Calculated properties

- the reaction Al(Me-amd)(C2H5)2* → Al(Me-amd)(C2H5)* + C2H5* on Al-terminated RuAl(100), Me-amd: N,N'-dimethylacetamidinate: RPBE//rev-vdW-DF2 (remark: this method puts whole depositions too far uphill) ΔE_rxn (species adsorbed separately) -0.30 eV
- the reaction CF3CO* → CCF3* + O* on Ir(111): r2SCAN+rVV10//rev-vdW-DF2 (remark: not checked against measurements) ΔE_rxn (species adsorbed separately) -0.50 eV
- Al(N(CH₃)₂)Br_ads → Al(N(CH₃)₂)_ads + Br_ads on Al₃Ta(110) (Al termination): optB88-vdW//rev-vdW-DF2 (remark: this method puts whole depositions too far uphill) ΔE_rxn (species adsorbed separately) 0.71 eV
- bare copper(111), reaction RuO4 → RuO3* + O* at a full inhibitor layer of butylamine (bound by BuNH2 → C4H10N* + ½ H2; 6.1 per nm²), less one molecule per cell,, supercell area of 1.48 nm²: rev-vdW-DF2//r2SCAN+rVV10 (remark: not checked against measurements) ΔE_r for forming the adsorbed products from the non-interacting reactants -1.94 eV
- the reaction SiF3N(CH3)2* → N(CH3)2* + SiF3* on Si-terminated NiSi2(111): rev-vdW-DF2 (remark: not checked against measurements) ΔE_rxn (species adsorbed separately) -0.47 eV
- amorphous Al2O3 with 7.2 OH per nm², reaction [C2F3O2]* + Mo(CO)6 → [C2F3O2]Mo(CO)5* + CO at a full inhibitor layer of CF3COOH (bound by CF3COOH + OH* → C2O2F3* + H2O; 3.6 per nm²), 1.11 nm² cell: rev-vdW-DF2//r2SCAN+rVV10 (remark: not checked against measurements; one patch of a glass that a learned potential made; the separated products may be too high; the slab has a lower form) reaction energy from the separated reactants to the separated products 0.92 eV
- the reaction CH3CCH* → CH2CCH* + H* on Mo(111): r2SCAN+rVV10//rev-vdW-DF2 (remark: not checked against measurements) ΔE_rxn (species adsorbed separately) -0.42 eV
- the reaction Al(CH3CH(CH2)CH3)2(iPr-amd)* → Al(CH3CH(CH2)CH3)2* + iPr-amd* on Al/Co-terminated CoAl(110), iPr-amd: N,N'-diisopropylacetamidinate: r2SCAN+rVV10//rev-vdW-DF2 (remark: this method puts whole depositions too far uphill; the slab's lower magnetic state isn't used) ΔE_rxn (species adsorbed separately) -0.72 eV
- hydrogen-free a-SiOC containing 9 at.% carbon (Si₄₂C₁₀O₆₄ cell), reaction Si-C + H2 → Si-H + H-C of one molecule with one Si-C bond, averaged over 3 representative bonds: rev-vdW-DF2 on r2SCAN+rVV10 geometries (remark: the same calculation in r2SCAN+rVV10 missed its lab check on reaction energies; the glass is a bond-switching model) energy of the product minus that of the free molecule plus the empty glass 1.21 eV
- Rh(111) with 1.0 Br/nm² on the terrace, etch step *RhBr + *Br → RhBr2(g) (the Rh is an adatom, and takes Br from the terrace), cell area 0.99 nm²: r2SCAN+rVV10 (remark: not checked against measurements; r2SCAN+rVV10's magnetism here may be an artefact) reaction energy with the products still adsorbed -0.21 eV
- bare platinum(111), reaction [C6H15O3Si]* + Hf(NMe2)4 → NMe2* + [C6H15O3Si]Hf(NMe2)3* (Hf(NMe2)4 = tetrakis(dimethylamido)hafnium) at a full inhibitor layer of trimethoxy(propyl)silane (bound by Si(nPr)(OMe)3 → SiC6H15O3* + ½ H2; 1.8 per nm²), supercell area of 1.67 nm²: r2SCAN+rVV10 (remark: not checked against measurements) ΔE_r for forming the adsorbed products from the non-interacting reactants -0.18 eV
- COOH* → CO* + OH* on Al-terminated Al₃Ti(110): rev-vdW-DF2 (remark: not checked against measurements) ΔE_rxn (species adsorbed separately) -1.22 eV
- Si(100)-(2×1):H with one H per dimer atom, reaction Si-H* + MoCl5 → Si-MoCl4* + HCl, supercell area of 1.18 nm²: HSE06-D3(BJ)//r2SCAN+rVV10 (remark: not checked against measurements) ΔE_r for forming the adsorbed products from the non-interacting reactants -0.99 eV, reaction energy from the separated reactants to the separated products -0.71 eV, energy of desorption of the volatile product 0.28 eV
- elementary step Ru(CH₃)Cl(CO)₃* + * → RuCl(CO)₃* + CH₃* on Ru(0001): RPBE//rev-vdW-DF2 (remark: this method puts whole depositions too far uphill) ΔE_rxn (species adsorbed separately) -0.63 eV
- reaction AlH2(dmap)* → AlH2* + dmap* on Al-terminated θ-CuAl2(001), dmap: 1-dimethylamino-2-propoxide: rev-vdW-DF2 (remark: this method puts whole depositions too far uphill) ΔE_rxn (species adsorbed separately) 0.28 eV
- the reaction CH2NH* → CH2* + NH* on Mo/Si-terminated tetragonal MoSi2(110): r2SCAN+rVV10//rev-vdW-DF2 (remark: not checked against measurements) ΔE_rxn (species adsorbed separately) -0.66 eV
- elementary step Al(CH₃)F₂* + * → AlF₂* + CH₃* on W(110): RPBE//rev-vdW-DF2 (remark: this method puts whole depositions too far uphill) ΔE_rxn (species adsorbed separately) -0.21 eV
- AlHI₂(a) → AlHI(a) + I(a) on RhAl(110)-Al/Rh: RPBE//rev-vdW-DF2 (remark: this method puts whole depositions too far uphill; a bond is so stretched that an adsorbate may be little more than its pieces) ΔE_rxn (species adsorbed separately) -0.75 eV
- a-Si₃N₄ surface bearing 4.3 NH₂ groups and 4.3 NH groups per nm², reaction Ru(dmbd)(CO)3 → Ru(dmbd)(CO)2* + CO (Ru(dmbd)(CO)3 = tricarbonyl(2,3-dimethylbutadiene)ruthenium) at a full inhibitor layer of acetic acid (bound by AcOH + NH2* → C2H3O2* + NH3; 4.3 per nm²), less one molecule per cell,, supercell area of 1.16 nm²: rev-vdW-DF2//r2SCAN+rVV10 (remark: not checked against measurements; its edge-sharing tetrahedra may be unusually reactive; one patch of a glass that a learned potential made; the slab has a lower form) ΔE_r for forming the adsorbed products from the non-interacting reactants 0.67 eV
- fragmentation of surface-bound Mo(NH₃)(CO) into surface-bound Mo(CO) and NH₃ on the (001) face of beta-Mo₂N terminated by molybdenum and nitrogen: r2SCAN+rVV10//rev-vdW-DF2 (remark: this method puts whole depositions too far uphill; the program warned about an electronic state) ΔE_rxn (species adsorbed separately) 0.22 eV
- the reaction Ni(EtCp)* + O* → Ni* + cyclo[C(CH2CH3)(O)CHCHCHCH]* on Ni(111): r2SCAN+rVV10//rev-vdW-DF2 (remark: this method puts whole depositions too far uphill) ΔE_rxn (species adsorbed separately) 1.29 eV
- FSG (SiOF) with 7 at.% F (modeled as Si₃₆F₈O₆₈), reaction Si-O + H2 → Si-H + H-O of one molecule with one Si-O bond, scission of one 1.63 Å bond chosen for its low-energy product, with 4 O around the attacked silicon and 2 Si subtending 123° at the leaving oxygen: r2SCAN on r2SCAN+rVV10 geometries (remark: the same calculation in r2SCAN+rVV10 missed its lab check on reaction energies; the glass is a bond-switching model) energy of the product minus that of the free molecule plus the empty glass 0.83 eV
- the reaction cyclo[C(CH2CH3)(SiH)CHCHCHCH]* → (EtCp)* + SiH* on Si-terminated CoSi2(111): rev-vdW-DF2 (remark: not checked against measurements) ΔE_rxn (species adsorbed separately) -0.24 eV
- otherwise bare Si(001)-(2×1), reaction Br* + H* → HBr(g) (recombinative desorption) at neighbouring atoms of two dimers in one row (Ge-Br and Ge-H), surface supercell of 2.36 nm²: RPBE//r2SCAN+rVV10 (remark: not checked against measurements; a state with two lone dangling bonds may have a lower, spin-polarized form) reaction energy to the separated products 1.18 eV